DFT results

AlAuPd2 (100) surface (P4/mbm, No. 127); DFT-r2SCAN; surface energy 1.59 J/m²
Ti5Si3N (0001) surface (P6_3/mcm, No. 193); DFT-r2SCAN; surface energy 2.24 J/m²
In2Tl2AuPt3BaK (001) surface (Pm, No. 6); DFT-PBEsol; surface energy 0.63 J/m²
CsLa3SnTe3 (R3m), (0001) surface; DFT-r2SCAN (remark: may be polar); surface energy 0.36 J/m²
Sr10As2Se7 (P21/c), (010) surface; DFT-r2SCAN (remark: may be polar); surface energy 0.73 J/m²
Rh2Y (211) surface (Fd-3m, No. 227); DFT-r2SCAN; surface energy 1.96 J/m²
Ba3LiSiTe4I3 (21-31) surface (P6_3, No. 173); DFT-r2SCAN; surface energy 0.31 J/m²
YBaO2 (11-23) surface (R-3m, No. 166); r2SCAN+rVV10; surface energy 0.85 J/m²
BaPdGe (P213), (210) surface; DFT-r2SCAN; surface energy 0.84 J/m²
BiCu16Zn7AlSi7Te32 (Cm), (111) surface; DFT-r2SCAN (remark: may be polar); surface energy 0.34 J/m²
Ti2MnLaO6 (211) surface (P4_2/nmc, No. 137); DFT-r2SCAN; surface energy 1.44 J/m²
TaCoPb2O6 (210) surface (Fm-3m, No. 225), non-spin-polarized; DFT-r2SCAN; surface energy 1.27 J/m²
Ag47TlS24 (001) surface (P2/m, No. 10); DFT-r2SCAN; surface energy 0.33 J/m²
In4Cd7CuAg4Se15I (100) surface (P1, No. 1); DFT-r2SCAN (remark: may be polar); surface energy 0.36 J/m²
Dy3SbO6 (I213), (110) surface; DFT-r2SCAN; surface energy 0.95 J/m²
Ta2MnCu3Rb6Se4S8 (013) surface (Fddd, No. 70); DFT-r2SCAN; surface energy 0.21 J/m²
IrRuTi2 (311) surface (P4/mmm, No. 123); DFT-r2SCAN; surface energy 2.43 J/m²
ZrOS (zirconium oxysulfide) (P2_13, No. 198), (201)-oriented surface; DFT-r2SCAN; surface energy 1.06 J/m²
ReLa2O5 (101) surface (I4/m, No. 87); r2SCAN+rVV10; surface energy 1.16 J/m²
AlCuCa2O3S (001) surface (P4/nmm, No. 129); DFT-r2SCAN; surface energy 1.05 J/m²
AlMg3CuTe5 (001) surface (P1, No. 1); r2SCAN+rVV10; surface energy 0.52 J/m²
Ti4In2C3 (P63/mmc), (0001) surface; r2SCAN+rVV10; surface energy 0.81 J/m²
Ga2ZnGeP4 (110) surface (I-42m, No. 121); DFT-r2SCAN; surface energy 0.91 J/m²
GaNi3Sb (10-11) surface (P-6m2, No. 187), non-spin-polarized; DFT-r2SCAN; surface energy 1.61 J/m²
Nb4Ba4Cs5O16 (010) surface (Cmcm, No. 63); r2SCAN+rVV10 (remark: perhaps lowered by a distortion); surface energy 0.21 J/m²
Nb3V7O20 (P1), (1-10) surface; DFT-r2SCAN; surface energy 0.77 J/m²
Sr2TeS (R-3m), (10-14) surface; r2SCAN+rVV10; surface energy 0.46 J/m²
Zr5Ge3O16 (C2), (010) surface; DFT-r2SCAN; surface energy 1.20 J/m²
GaZr (111) surface (Cmcm, No. 63); DFT-r2SCAN; surface energy 1.69 J/m²
TiAlO3 (101) surface (P-1, No. 2); DFT-r2SCAN; surface energy 1.48 J/m²
LaPbS (111) surface (P4/nmm, No. 129); r2SCAN+rVV10 (remark: perhaps lowered by a distortion); surface energy 0.69 J/m²
Al2MnNiO6 (110) surface (P-1, No. 2); r2SCAN+U; surface energy 1.38 J/m²